formula	space group	system	functional	remark	result
amorphous HfO$_{2}$ film surface with an areal OH density of 6.7/nm²	-	reaction [C2H5O]* + HfI4 → I* + [C2H5O]HfI3 at a full inhibitor layer of ethanol (bound by EtOH + OH* → C2H5O* + H2O; 5.9 per nm²), supercell area 1.19 nm², p$_{gas}$ = 10 Pa	transition-state theory on rev-vdW-DF2//r²SCAN+rVV10	not checked against measurements; from a constrained structure, not a true saddle; one patch of a glass that a learned potential made; the products lie above the transition state; with estimated vibrations	Arrhenius E$_{a}$ of the reaction from the adsorbed state at 250 °C 0.61 eV; log10 k$_{fwd}$ (k$_{fwd}$ in s⁻¹, adsorbed reactant) at 250 °C 6.1; log10 of the reaction probability at 250 °C -6.9
bond-breaking step MoF$_{2}$* → MoF* + F* on fluorine-precovered molybdenum (110), 3.6 F nm⁻²	-	A = 1.12 nm²	harmonic transition-state theory on optB88-vdW//rev-vdW-DF2	the same calculation in rev-vdW-DF2 missed its lab check on clean surfaces' barriers	log₁₀ of the forward rate constant k$_{f}$ (s⁻¹) at 200 °C 3.0; log₁₀ of the forward rate constant k$_{f}$ (s⁻¹) at 300 °C 4.8; log₁₀ of the forward rate constant k$_{f}$ (s⁻¹) at 400 °C 6.0; log10 k$_{b}$ (s⁻¹ per site, unit coverages) at 300 °C 5.9
Al$_{2}$Cu	I4/mcm	unsupported (110) film with a thickness of 2.83 nm, made, 27-atomic-layer slab, Al-terminated on both sides, unrelaxed spacing of 0.77 Å to the subsurface Cu layer	r2SCAN	this method missed its lab check on elements' work functions	WF 4.41 eV
RuO$_{4}$ adsorbed on CO-precovered Ru(0001) with 5.9 CO per nm²	-	A = 1.02 nm²	rev-vdW-DF2	a pose with a barely broken bond is lower; an adsorbed state may be short-lived; it may split as it lands	shortest O–Ru bond length between adsorbate and surface 1.96 Å; longest ruthenium-oxygen bond length in the adsorbate 1.94 Å
otherwise chlorine-terminated Si(001)-2×1 surface	-	reaction Si(SiH3)4(g) → Si(SiH3)3* + SiH3* (dissociative adsorption) at the two atoms of one dimer (bare Si and bare Si), simulation cell of area 2.36 nm²	r²SCAN+rVV10	-	Si-Si distance at the transition state (a bond that the reaction forms, shorter of two) 2.48 Å; Si-Si distance at the transition state (a bond that the reaction forms, longer of two) 2.81 Å; Si-Si distance at the transition state (a bond that the reaction breaks) 2.48 Å
low quartz (SiO$_{2}$)	-	Be dopant on a Si site, charge -1, spin 1/2, about C1 symmetry, nucleus: Be with 4 O at 1.55 to 1.65 Å, part of the defect, 1.65 Å from the atom with the most spin	HSE06	-	principal ⁹Be hyperfine value (smallest in size) 2.60 MHz; principal ⁹Be hyperfine value (middle in size) 3.41 MHz; principal ⁹Be hyperfine value (largest in size) 5.95 MHz
rock-salt MgO with 4 Be for Mg in 16 formula units	-	lowest arrangement found, stress-free, space group Pmn21, pseudocubic axes a ≤ b ≤ c, single domain at 0 K and fixed strain	LDA	not checked against measurements; r2SCAN+rVV10 misses the rise in permittivity seen in real (Be,Mg)O films	effective k value along c over ±1 MV/cm 8.63; ΔP$_{c}$ at 1 MV/cm 0.68 μC/cm²; energy stored per unit volume in a 1 MV/cm field parallel to c 0.34 J/cm³
zinc blende Al0.67Sc0.33N with Hf on 12.5% of the cation sites and compensating vacancies on 4.17% of the cation sites	-	stress-free, one quasi-random Al24Sc16Hf6N48 cell	HSE06 on r²SCAN+rVV10 geometries	not checked against measurements	E$_{VBM}$ − E$_{VBM}$(wurtzite), aligned at the anions 0.28 eV; CBM relative to wurtzite CBM (aligned at the anions) -0.68 eV
the reaction CHCO* → CHC* + O* on Rh(111) precovered with 6.0 O per nm²	-	1.01 nm² cell	harmonic transition-state theory on RPBE//rev-vdW-DF2	the barrier may be too high, as the path starts above the reactants' lowest state; the layer rearranges into a higher form than its reference, and a lower one may exist	log₁₀ of the forward rate constant k$_{f}$ (s⁻¹) at 200 °C -16.4; log₁₀ of the forward rate constant k$_{f}$ (s⁻¹) at 300 °C -11.3; log₁₀ of the forward rate constant k$_{f}$ (s⁻¹) at 400 °C -7.8; log10 k$_{b}$ (s⁻¹ per site, unit coverages) at 300 °C 1.3
Si–N hydrolysis of SiH$_{3}$-NHSiH$_{3}$ (H-rich nitride/polysilazane cluster model) in pure water	-	+3 explicit H2O, pure H2O, associative	PBE0-D3(BJ)/SMD//B3LYP-D4	this method missed its lab check; the change with temperature is unreliable; ωB97M-V's Si-N barriers are far below those from measured etch rates	log₁₀(k$_{TST}$/s⁻¹) per bond (pure H₂O, 80 °C) -1.7; log₁₀(k$_{TST}$/s⁻¹) per bond (pure H₂O, 160 °C) -0.4
Cu	Fm-3m	unsupported (111) film with a thickness of 0.62 nm, made, 3 atomic layers thick, top surface covered by an ordered nitrogen overlayer at 9 atoms nm⁻²	PBEsol on rescaled r²SCAN geometries	this method missed its lab check on elements' work functions	(Φ$_{top}$ + Φ$_{bottom}$)/2 5.67 eV
5-layer stack of MoS2 in AbA CaC AbA BcB CbC stacking	-	site order: bottom to top, uppercase = anion	r²SCAN+rVV10	-	interlayer spacing between layers 1 and 2 from the bottom (nearest atomic planes) 3.102 Å; interlayer spacing between layers 2 and 3 from the bottom (nearest atomic planes) 3.092 Å; interlayer spacing between layers 3 and 4 from the bottom (nearest atomic planes) 3.091 Å; interlayer spacing between layers 4 and 5 from the bottom (nearest atomic planes) 3.119 Å
amorphous 1:3:6 indium-gallium-zinc oxide	-	Ga atom (bonded to 4 O; 3.27 Å from the defect) at an O vacancy (charge 0; the missing O was bonded to 1 In and 2 Zn; nearest metals Zn at 1.6 Å, Zn at 1.7 Å, In at 1.9 Å, Zn at 3.0 Å and Zn at 3.0 Å)	r2SCAN	such values missed their lab check; a learned potential made the glass	⁷¹Ga quadrupole coupling C_Q (eQV_zz/h) 8.6 MHz; η$_{Q}$ 0.21
Dy2O3	Ia-3	Al on Dy's site, on the 8a site with 6 O neighbours at a mean 2.28 Å, in the growth that favours it most, with chemical potentials relative to the elements of -6.92 eV for Al and -7.83 eV for Dy	r²SCAN with HSE06 band edges	the guest's 4f shell is frozen; not checked against measurements	energy of formation for net charge +3 with the electron chemical potential at the VBM -0.03 eV; energy of formation for net charge +2 with the electron chemical potential at the VBM 0.41 eV; energy of formation for net charge 0 with the electron chemical potential at the VBM 1.78 eV; energy of formation for net charge -2 with the electron chemical potential at the VBM 12.89 eV; defect formation enthalpy with the Fermi energy at midgap 1.78 eV
dissociative (e,2e) ionization of gas-phase H$_{2}$SO$_{4}$ to OH⁺ and neutral SO$_{2}$(OH)	-	parent molecule: sulfuric acid	B2GP-PLYP-D3(BJ)//ωB97X-D3(BJ)	not checked against measurements	thermochemical threshold at 0 K 16.68 eV
ZrO$_{2}$ (monoclinic, P21/c)	-	film constrained in plane to the (111) net of the polar phase, biaxially strained by +1%, in its own energetically favored orientation	HSE06 on r²SCAN+rVV10 geometries	not checked against measurements	highest occupied level relative to that of the polar Pca2_1 film, aligned at the anions -0.23 eV; conduction band edge relative to that of the polar Pca21 film, with levels aligned at the anions -0.18 eV